{"compound": "monoclinic WMo4S10", "space_group": "Cm", "system": "nanosheet, 2 layers", "method": "rVV10", "energy of cleavage [J m-2]": 0.48}